Formula  Symmetry  Case  Method  Remark  Result
cubic Ag (silver)  Fm-3m, No. 225  suspended 1.06 nm diameter [100]-oriented nanowire, periodic cell containing 21 atoms  PBEsol + non-self-consistent spin-orbit coupling on rescaled r2SCAN geometries  -  N(E_F) 0.302 states/(eV atom)
adsorbed CH3C(O)CCCH2 on the Ru/Si-terminated (110) surface of CsCl-type RuSi  -  -  r2SCAN+rVV10//rev-vdW-DF2  the same calculation in rev-vdW-DF2 missed its lab check  E_form (ref. CH4(g), H2O(g), H2(g)) 6.14 eV
dissociative electron attachment to gas-phase NbF5(PH3) yielding NbF4(PH3)⁻ + F  -  -  ωB97M-V//ωB97X-D3(BJ)  not checked against measurements; a ground state's spin is unsure  thermodynamic energy threshold E_thr at 0 K 3.99 eV
pseudomorphic Co on Os(0001)  -  -  r2SCAN+rVV10  this method missed its lab check on wetting; the reference is hcp Co, though this method puts fcc lower  wetting energy per atom for monolayer 1 (relative to unstrained bulk metal, negative if wetting is favorable) -0.07 eV; energy per atom to add ML 2, referenced to strain-free bulk metal 0.14 eV; energy per atom to add ML 3, referenced to strain-free bulk metal 0.20 eV; change in surface energy on adding the first monolayer, relative to the bulk metal -0.16 J m⁻²
amorphous indium gallium zinc oxide with an atomic ratio of In:Ga:Zn = 10:1:1  -  In atom (bonded to 6 O; 2.99 Å from the defect) at an O vacancy holding two H (charge 0; as two H on metals; the missing O was bonded to 3 In; nearest metals In at 1.7 Å, In at 2.3 Å, In at 2.3 Å, In at 3.1 Å and In at 3.6 Å)  r²SCAN  such values missed their lab check, which had only other elements; a learned potential made the glass  indium-115 quadrupolar coupling C_Q 187 MHz; EFG asymmetry parameter η 0.59
Li/In co-substituted ZnO in the layered hexagonal phase, kept flat, with cation-site fractions of 4.17% and 4.17%, respectively  -  relaxed lattice parameters and positions (zero stress), one Zn44Li2In2O48 SQS, no configurational averaging  r2SCAN+rVV10  the same calculation in HSE06 missed its lab check  theoretical energy band gap (counting any defect levels) 1.24 eV
reaction [Cd(H2O)7]²⁺ + NO3⁻ ⇌ [Cd(NO3)(H2O)5]⁺ + 2 H2O in aqueous solution  -  ligand, in any protonation state: nitrate  PBE0-D3(BJ)/SMD//B3LYP-D4 with 12 explicit outer waters  the same calculation in ωB97M-V/SMD missed its lab check; the method's mean absolute error on like measurements is 2.2 log units  log10 of the association constant at 25 °C 3.4
amorphous In-Ga oxide (In:Ga = 2:1)  -  Ga atom (neighbours O at 1.95, 1.96, 1.97, 2.01 and 2.05 Å; H at 1.81 Å; nearest metal In at 3.12 Å; 1.81 Å from the defect) at interstitial H (charge -1; as H on metal; nearest metals Ga at 1.8 Å, In at 1.8 Å, In at 2.9 Å, Ga at 3.0 Å and Ga at 3.3 Å)  HSE06 on r2SCAN geometries  such values missed their lab check; a learned potential made the glass; usually not the lowest form at this charge  C_Q(⁷¹Ga) 12.8 MHz; EFG asymmetry parameter η 0.85
hexagonal V2AlC (vanadium aluminum carbide)  P63/mmc, No. 194  vanadium-site Ru  PBEsol on r2SCAN geometries  not checked against measurements  Ru impurity formation energy, referenced to bulk Ru and bulk V 1.16 eV
TiSi2(131) surface step SiCl3OCH(CH3)2(ad) → SiCl2OCH(CH3)2(ad) + Cl(ad) (Strukturbericht C54, Si/Ti-terminated, cell edges a < b < c)  -  -  optB88-vdW//rev-vdW-DF2  not checked against measurements  reaction energy at infinite separation of the adsorbed species -2.36 eV
monolayer NbOCl2 in the NbOI2 structure  -  in a form with the cell's two metals shifted opposite ways, on the polar form's lattice  GGA-PBEsol  not checked against measurements  E_rel (reference: polar structure) 8.91 meV per 8-atom cell
fragmentation of gas-phase CF2=CH into neutral CF2C and the atomic hydrogen anion upon electron capture  -  parent molecule: 2,2-difluorovinyl radical  ωB97M-V//ωB97X-D3(BJ)  not checked against measurements  thermodynamic energy threshold E_thr at 0 K 3.51 eV